Calculated properties

When Ca2Mn2Si3O12 in I4_1/acd, tetragonal is calculated with r²SCAN+U, the magnitude of the Mn quadrupole coupling constant is 28.4 MHz and the highest-frequency Mn NQR line is 8.26 MHz.
We ran r²SCAN+U on MnAs2O6 in P-31m, trigonal and found that its band gap pressure coefficient is -8.5 meV/GPa, its calculated V(dE_g/dV) is 1.19 eV, its calculated a_V (lowest direct gap) is 1.23 eV, its logarithmic derivative of the magnetic moment with respect to volume is 0.05 and its B is 141 GPa.
When Cr3S4-type FeTi2S4 in C2/m is calculated with r2SCAN, the bulk modulus K is 72 GPa.
We ran r²SCAN+rVV10 on La6As5S in C2/m, monoclinic and found that its elastic constant C11 is 131 GPa, its elastic constant C12 is 39.0 GPa, its elastic constant C13 is 53.0 GPa, its elastic constant C22 is 131 GPa, its elastic constant C23 is 53.1 GPa and its elastic constant C33 is 117 GPa.
When MnTe5 in Cmmm, orthorhombic is calculated with r²SCAN+rVV10, the total DOS at the Fermi energy calculated with SOC is 0.29 per eV per atom.
When tetragonal Ruddlesden-Popper Sr3Hf2O7 in I4/mmm is calculated with r²SCAN shifted to the HSE06 gap, the ordinary index n_o at 589 nm (E ⊥ c) is 1.94 and the refractive index along the c axis at 589 nm is 1.96.
When FePd2Ag in R3m is calculated with r2SCAN, the average volume of iron atoms by Bader partitioning is 11.5 Å^3, the average volume of palladium atoms by Bader partitioning is 16.2 Å^3 and the average volume of silver atoms by Bader partitioning is 15.8 Å^3.
When Rb3CeSc2Te6 in C2/m, monoclinic is calculated with r²SCAN+rVV10, the opposite-spin valence band edge below the VBM is 0.61 eV and the opposite-spin CBM relative to the overall CBM is 0.04 eV.
We ran r²SCAN+U on RbBa2Mn2F11 in I4/mmm and found that its average volume of rubidium atoms by Bader partitioning is 29.0 Å^3, its average volume of barium atoms by Bader partitioning is 22.4 Å^3, its average volume of manganese atoms by Bader partitioning is 7.4 Å^3 and its average volume of fluorine atoms by Bader partitioning is 15.1 Å^3.
We ran r2SCAN on Ni7GaAs2 in I4/mmm, tetragonal and found that its reflectance at 450 nm is 48 %, its reflectance at 550 nm is 62 %, its reflectance at 633 nm is 64 % and its reflectance at 650 nm is 64 %.
We ran r²SCAN shifted to the HSE06 gap on NaScMo2O8 in P-3m1, trigonal and found that its ordinary index n_o at 589 nm (E ⊥ c) is 1.95 and its refractive index along the c axis at 589 nm is 1.99.
We ran r2SCAN on TiMo7 in R-3m, rhombohedral and found that its width of the photon-energy range with hyperbolic dispersion is 0.00 eV and its mean interband ε″ (800–2500 nm) is 44.
When Pr2Zn3Ge6 in Cmcm, orthorhombic is calculated with r2SCAN, the Im ε_inter at ħω = 0.5 eV is 40, the Im ε_inter at ħω = 0.75 eV is 23, the Im ε_inter at ħω = 1 eV is 24, the Im ε_inter at ħω = 1.25 eV is 26, the Im ε_inter at ħω = 1.5 eV is 29 and the Im ε_inter at ħω = 2 eV is 25.
When RaCuS3 in P2_1, monoclinic is calculated with r²SCAN+rVV10, the EFG V_zz (Ra) is 7.82 ×10²¹ V/m², the Ra-site field-gradient asymmetry parameter is 0.25, the EFG V_zz (Cu) is -4.31 ×10²¹ V/m², the Cu-site field-gradient asymmetry parameter is 0.05, the magnitude of the Cu quadrupole coupling constant is 22.9 MHz and the highest-frequency Cu NQR line is 11.5 MHz.
When Y3Ag3TiSe8 in R-3m, rhombohedral is calculated with r²SCAN+rVV10, the bulk/shear modulus ratio is 3.18, the longitudinal wave speed c_L is 3.82 km/s, the sound velocity v_T (shear mode) is 1.80 km/s, the average elastic wave velocity v_m is 2.02 km/s, the characteristic Debye temperature Θ is 207 K and the κ_ph,min is 0.49 W m-1 K-1.
We ran r²SCAN+rVV10 on S5I2O18 in C2/c and found that its calculated energy band gap is 3.30 eV.
We ran HSE06 on Na2CdIrF8 in Cmmm, orthorhombic and found that its max. abs. magnetic moment per Ir atom (within atomic spheres) is 0.54 μ_B.
When KNd(CO3)2 in Pmn2_1, orthorhombic is calculated with r2SCAN (remark: 4f levels left out), the band gap pressure coefficient is 23.1 meV/GPa, the calculated V(dE_g/dV) is -1.29 eV, the calculated a_V (lowest direct gap) is -1.04 eV and the B is 56.1 GPa.
When LaScIrO6 in P-31c, trigonal is calculated with r2SCAN, the mean atomic volume is 13.9 Å³ per atom.
When HfZr3P4 in P3m1 is calculated with r2SCAN, the shear modulus μ is 86.5 GPa, the E is 216 GPa, the Poisson coefficient is 0.25, the mass density is 6.45 g/cc, the B is 144 GPa and the A^U is 0.58.
When Ti3GaAl2 in Cmmm, orthorhombic is calculated with r2SCAN, the L* value is 75, the a* (CIELAB colour) is 0.00, the b* is 0.00 and the C* is 1.
When YAgO2 in Pnma, orthorhombic is calculated with r²SCAN+SOC, the valence-band spin splitting is 0.00 meV, the valence-band spin-splitting strength α_v is 0.00 eV Å, the spin splitting of the conduction band is 0.00 meV and the spin-splitting parameter α of the conduction band is 0.00 eV Å.
When Sc6GeAs5 in C2/m, monoclinic is calculated with r2SCAN, the formation energy per atom is -1.43 eV atom⁻¹.
We ran r²SCAN+rVV10 on RbHgSe in Pmm2 and found that its effective mass of electrons along the crystallographic b axis is 0.25 m0, its conduction-band effective mass along c is 0.95 m0 and its electron m* (∥ a) is 1.3 m0.